| Compound | System | Method | Remark | Binding energy (positive if bound) relative to interstitial F 5.1 Å into the amorphous Al2O3 (Fermi level at the CBM of amorphous Al2O3) [eV] |
|---|---|---|---|---|
| V_O–F complex near the a-Al2O3/a-SiO2 interface | 0.5 Å into the amorphous Al2O3 from interface 2 | r²SCAN | one site in one model; not checked against measurements | -0.55 |